When B2H6 adsorbed on SiOCH, modeled as methylated amorphous SiO2 with 2.8 Si-CH3 and 1.4 OH per nm² (1.45 nm² supercell, gas pressure 10 Pa) is calculated with transition-state theory on r2SCAN+rVV10 (remark: not checked against measurements; one patch of a glass that a learned potential made; the slab may have a lower form), the log10 of the equilibrium fractional coverage of the molecular (non-dissociated) precursor state at 250 °C, ignoring its reactions is -7.4.
When BCl3 adsorbed on bare Ge(100), with buckled dimers (p(2×2)) (1.28 nm² cell, gas at 10 Pa) is calculated with transition-state theory on HSE06-D3(BJ)//r2SCAN+rVV10 (remark: not checked against measurements; the adsorbed molecule has a nearly broken bond), the log10 of the equilibrium fractional coverage of the molecular (non-dissociated) precursor state at 250 °C, ignoring its reactions is -2.1.
We ran transition-state theory on optB88-vdW//r2SCAN+rVV10 on trichloro(cyclopentadienyl)hafnium adsorbed on TiN(100) (clean surface) (1.16 nm² supercell, gas pressure 10 Pa) (remark: not checked against measurements) and found that its log10 of the equilibrium fractional coverage of the molecular (non-dissociated) precursor state at 250 °C, ignoring its reactions is 0.0.
We ran transition-state theory on rev-vdW-DF2//r2SCAN+rVV10 on H2 adsorbed on a full inhibitor layer of trimethoxy(propyl)silane (bound by Si(nPr)(OMe)3 → SiC5H13O2* + CH2O* + ½ H2; 2.0 per nm²) on bare W(110) (1.48 nm² cell, gas at 10 Pa) (remark: r2SCAN+rVV10 missed its lab check on layers' densities and losses; the reference surface relaxed to a lower form) and found that its log10 of the equilibrium fractional coverage of the molecular (non-dissociated) precursor state at 250 °C, ignoring its reactions is -6.8.
We ran transition-state theory on ωB97M-V//r2SCAN+rVV10 on 1,3-diisopropylimidazol-2-ylidene adsorbed on amorphous Si3N4 with surface densities of 4.3 NH2 and 4.3 NH per nm² (2.33 nm² supercell, gas pressure 10 Pa) (remark: not checked against measurements; one patch of a glass that a learned potential made; the slab has a lower form) and found that its log10 of the equilibrium fractional coverage of the molecular (non-dissociated) precursor state at 250 °C, ignoring its reactions is -3.2.
We ran transition-state theory on HSE06-D3(BJ)//r2SCAN+rVV10 on MoCl5 adsorbed on a full inhibitor layer of acetic acid (bound by AcOH + OH* → C2H3O2* + H2O; 5.6 per nm²), less one molecule per cell, on Cu2O(100) with 5.6 bridging OH per nm² (a model of copper's native oxide) (1.43 nm² cell, gas at 10 Pa) (remark: not checked against measurements; with estimated vibrations) and found that its log10 of the equilibrium fractional coverage of the molecular (non-dissociated) precursor state at 400 °C, ignoring its reactions is -2.3.
When MoO2Cl2 adsorbed on a full inhibitor layer of acetylacetone (enol) (bound by Hacac + OH* → C5H7O2* + H2O; 3.6 per nm²) on amorphous Al2O3 with 7.2 OH per nm² (1.11 nm² cell, gas at 10 Pa) is calculated with transition-state theory on optB88-vdW//r2SCAN+rVV10 (remark: not checked against measurements; one patch of a glass that a learned potential made; the slab has a lower form; with estimated vibrations), the log10 of the equilibrium fractional coverage of the molecular (non-dissociated) precursor state at 400 °C, ignoring its reactions is -9.4.
When tricarbonyl(trimethylenemethane)ruthenium adsorbed on a full inhibitor layer of ethanol (bound by EtOH + OH* → C2H5O* + H2O; 4.1 per nm²), less one molecule per cell, on amorphous TiO2 film surface with an areal OH density of 4.1/nm² (1.46 nm² supercell, gas pressure 10 Pa) is calculated with transition-state theory on ωB97M-V//r2SCAN+rVV10 (remark: not checked against measurements; one patch of a glass that a learned potential made; with estimated vibrations), the log10 of the equilibrium fractional coverage of the molecular (non-dissociated) precursor state at 250 °C, ignoring its reactions is -7.7.